DFT results

[HISS] silicon dangling bond backed by one germanium, one oxygen and one silicon atom near the interface of HfO₂/SiO₂ on Si₀.₅Ge₀.₅(001) strained to the silicon lattice, 0.4 Å into the Si0.5Ge0.5 from interface 4, the lower (001) face of Si0.5Ge0.5 against SiO2, total charge -1, reaction: Si-H + H in a bond of the channel → bare Si + H2 (remark: one path at one site in one model; the bonds that change differ from those named; the same calculation in HSE06 missed its lab check): energy of the initial state relative to the neutral dangling bond alone, H2 in the gas and an electron at the conduction edge of Si0.5Ge0.5 = -1.08 eV, energy of the transition state relative to the neutral dangling bond alone, H2 in the gas and an electron at the conduction edge of Si0.5Ge0.5 = 0.68 eV, energy of the final state relative to the neutral dangling bond alone, H2 in the gas and an electron at the conduction edge of Si0.5Ge0.5 = -0.05 eV